Calculated properties

In2SbAs (P-4m2) by PET-OMat-S (machine-learned potential) -> atomic volume 33 Å³/atom
Sn2S3Se (P1) by PBEsol -> atomic volume 28 Å³/atom